First-principles data

At the G0W0@ωB97X-D3(BJ)//ωB97X-D3(BJ) level, gaseous Pd(allyl) (name: (allyl)palladium) (remark: not checked against measurements) shows a binding energy of occupied level 7 counted down from the HOMO, degenerate levels counted once of 10.2 eV, a binding energy of occupied level 8 counted down from the HOMO, degenerate levels counted once of 11.4 eV, a binding energy of occupied level 9 counted down from the HOMO, degenerate levels counted once of 11.7 eV, a binding energy of occupied level 10 counted down from the HOMO, degenerate levels counted once of 13.3 eV, a binding energy of occupied level 11 counted down from the HOMO, degenerate levels counted once of 14.7 eV and a binding energy of occupied level 12 counted down from the HOMO, degenerate levels counted once of 16.2 eV.